Cu2TlSe2 (I4/mmm), r2SCAN structure / r²SCAN with spin–orbit coupling + Boltzmann transport with a constant mean free path (remark: not checked against measurements) / three-axis-averaged transverse orbital Δρ/ρ(0) at Bℓ = 100 T nm (ℓ the mean free path): 1.1 % / three-axis-averaged transverse orbital Δρ/ρ(0) at Bℓ = 1000 T nm (ℓ the mean free path): 40 % / orbital Δρ/ρ (B ∥ I, three-axis average, Bℓ = 100 T nm): 0.58 % / orbital Δρ/ρ (B ∥ I, three-axis average, Bℓ = 1000 T nm): 21 %
HfO2 (Pca2₁) doped with Te at 6.25% of the cation sublattice, stress-free, one quasi-random Hf30Te2O64 cell, uniform polarization reversal with the polar and spacer layers swapping roles / HSE06 on r²SCAN+rVV10 geometries / calculated bandgap (at the transition state): 4.8 eV
Cl_i defect in amorphous In-Ga-Zn oxide, cation ratio In:Ga:Zn = 3:1:1, at a site where it rests at charge -1 as a chloride ion, with Cl bonded to Zn at 2.36 Å, In at 2.60 Å, In at 2.62 Å, Fermi level at the conduction band minimum, against ½Cl2 / HISS (remark: a learned potential made the glass; not checked against measurements; one site in one model; includes a lasting rearrangement of the glass) / charged-state formation energy (q = -1): -1.39 eV
AlN(0001) with every outermost Al atom capped, 75% by NH2 and 25% by NH3, reaction N-H* + MoOF4 → N-MoOF3* + HF, 1.00 nm² cell, gas at 10 Pa / transition-state theory on HSE06-D3(BJ)//r²SCAN+rVV10 (remark: r2SCAN+rVV10 missed its lab check on sticking probabilities; an unconfirmed saddle; other bonds change too; the polar slab has an unscreened field; the saddle may be that of another motion; with estimated vibrations) / log10(k_rev/s⁻¹) at 250 °C: 2.2 / log10 of the reaction probability per impingement at T = 250 °C: -0.4